At the PBE+D3(BJ) level, ordered W0.75Mo0.25Se2 (Pmm2, orthorhombic) shows an E_f of -0.6 eV/atom.
According to MACE-MPA-0 (machine-learned potential), NbWS3Te (P3m1, trigonal) (remark: doubtful: it includes the strain energy of another functional's geometry) has an E_f of -0.7 eV/atom.
At the PET-OMat-S (machine-learned potential) level, MoSSe (P-6m2) (remark: doubtful: it includes the strain energy of another functional's geometry) shows an E_f of -0.7 eV/atom.
According to LDA, CrNbN2 (chromium niobium nitride) (P4/mmm, tetragonal) (spin-polarized, FM) has an E_f of -1.0 eV/atom.
According to r²SCAN, Hg3S2Te (P3m1, trigonal) (remark: doubtful: it includes the strain energy of another functional's geometry) has an E_f of -0.2 eV/atom.
At the PBE level, Mg2AsCl (R3m) shows an E_f of -0.8 eV/atom.
According to PBE, Tl3RuF6 (thallium ruthenium fluoride) (Fm-3m, cubic) has an E_f of -1.7 eV/atom.
According to PBEsol, a free-standing 2D crystal of Y2Se3 (yttrium selenide) has an E_f of -1.8 eV/atom.